Simulation summary

PbMnF4 (I41/a) by PBE+U => lattice parameter a 5.698 Å, c lattice constant 11.80 Å
tungsten(IV) sulfide (WS2), isolated sheet by DFT (PBEsol) => calculated bandgap energy 1.94 eV
hexagonal La2O3 (P-3m1), +1.5% biaxial strain in the (0001) plane by r2SCANh+D4 => calculated minimum direct band gap 5.197 eV; vs observed: La2O3 (C-form, Ia-3): optical gap = 5.6 eV (film, onset of strong absorption, UV absorption edge)
ZrTiSi2O8 (#150), P321-ordered, unlike-pair fraction 0% by DFT (PBE) => energy relative to the P3 ordering 4.641 meV per atom
RbTlBi2O4 (#5) by SevenNet-0+D3(BJ) (machine-learned potential) => wavenumber of the lowest-lying optical phonon at the Brillouin zone centre (negative if imaginary) 46.70 1/cm
CuBiH4 (#65) by optB88-vdW => total density of states (TDOS) at EF 0.193 states/eV per atom
ordered Sn0.75Ge0.25S2 (#10) by PBE+D3(BJ) => average volume per atom 21.8 Å3/atom
Sr2Hg3Mn7O14 (#12) by r2SCAN meta-GGA => net magnetic moment μ 1.04 μB per atom
PbCdSSe (P4/mmm) by r2SCAN meta-GGA => average volume per atom 24.9 Å3/atom
kappa-Co3AlC, in the Co3ZnC lattice by DFT (PBEsol) => net magnetic moment μ 0.00 μB per atom
CCr2 (#164) by DFT (PBEsol) (remark: without LO-TO splitting) => top zone-centre optical mode 717 1/cm
ScInAl2N4 (#156) by DFT (PBE) => electron effective mass m* 0.30 mₑ
RuCoNi (#156) by PET-OMat-S (machine-learned potential) => elastic constant C44 99.91 GPa, Voigt-Reuss-Hill Poisson ratio ν_VRH 0.266, longitudinal sound velocity vl (polycrystalline) 5.900 km s⁻¹, vt (polycrystal) 3.330 km s⁻¹, θD^el 481.3 K
W3MoSe8 (Imm2), +1% biaxial strain in the (010) plane by PBE+D3(BJ) => energy relative to the unstrained structure 2.664 meV per atom, avg. in-plane stress (+ = tension) 2.212 GPa
TaNb3O8 (C2/m) by DFT (PBEsol) => density of states N(E) averaged over approximately EF ± 0.4 eV 0.451 states/eV per atom
NiPd (R-3m) by DFT-LDA => net magnetic moment μ 0.51 μB per atom